GFN1-xTB (tight binding) gives PbSi5Ge5C (space group #8) a lowest Γ-point phonon frequency excluding acoustic modes (imaginary reported as negative) of 50.65 cm⁻¹.